Simulation summary

At the r²SCAN level, a phosphorus–vacancy defect pair (P_Ge–V_Ge) in zinc-blende SiGe (chemically ordered alloy) (remark: P_Ge–v_Ge(+1) can rearrange into a lower defect; P_Ge–v_Ge(0) can rearrange into a lower defect; P_Ge–v_Ge can rearrange into a lower defect) shows an E(+/0) - E_VBM of 0.00 eV.

According to r²SCAN with HSE06 band edges, substitutional phosphorus on the silicon site in Y4Si2O7S3 [I41/amd] (in the growth regime where the defect forms most readily) has a formation energy ΔE_f with the Fermi level at the center of the bandgap of 1.02 eV.

At the r²SCAN level, the (110) face of Sc2MgGa2 [P4/mbm] (terminated by half a plane of Mg, with Sc beneath) shows a vertical relaxation of surface magnesium (negative towards the centre of the slab) of -0.04 Å.

According to r²SCAN, the (0001) face of Pr5Sn3 [P63/mcm] (terminated by half a plane of Pr, with Pr3Sn3 beneath) has a directionally averaged tensile surface stress of -0.4 N/m.

At the r²SCAN with HSE06 band edges level, substitutional potassium on the cesium site in CsOH·2H2O [Pca21] (Wyckoff position 4a (0.15, 0.4, 0.39)) shows a no-phonon line energy for electron trapping by the defect in charge state +1 of 4.61 eV, a reorganization energy for electron capture by the q = +1 defect of 2.29 eV, a mean phonon energy of the q → q − 1 electron-capture transition with q = +1 of 148 meV, a classical energy barrier to non-radiative electron capture by the defect in charge state +1 of 0.59 eV, a luminescence peak if a centre of charge +1 captures an electron radiatively of 2.33 eV and a full width at half maximum of the emission band at 300 K for electron capture at charge +1 of 1.37 eV.

At the r²SCAN level, the (001) face of Ta2Si [Pnma] (Ta-terminated, with Si beneath) shows a vertical relaxation of surface tantalum (negative towards the centre of the slab) of -0.38 Å.

At the r²SCAN with HSE06 band edges level, a rubidium monovacancy in Rb4Mg3H10 [Cmce] (8f site at (0, 0.24, 0.1), in equilibrium with the host's decomposition products) shows a formation energy ΔE_f with the Fermi level at the center of the bandgap of 1.94 eV.

At the r²SCAN with HSE06 band edges level, substitutional nitrogen on the oxygen site in YB3O6 [Ibam] (16k position, fractional coordinates 0.15, 0.4, 0.15, growth optimized for forming this defect) shows a formation energy ΔE_f with the Fermi level at the center of the bandgap of 1.81 eV.